DFT results

* Yb2YTaO7 (#63): r²SCAN distance between the nearest tantalum and oxygen atoms 1.97 Å, distance between the nearest ytterbium and oxygen atoms 2.15 Å, distance between the nearest yttrium and oxygen atoms 2.30 Å
* K5AgP2 (#194): r2SCAN+rVV10 average electron effective mass 0.28 mₑ
* Ca5Ga6O14 (Cmc21): r²SCAN modulus of rigidity (G) 41.2 GPa, Young's modulus 109 GPa, Poisson's ratio ν 0.33, density 4.13 g cm⁻³, bulk modulus 106 GPa, A^U 0.64
* MnNi2Ir6 (#2): r²SCAN average QTAIM charge of Mn 0.93 e, average QTAIM charge of Ni 0.28 e, average QTAIM charge of Ir -0.25 e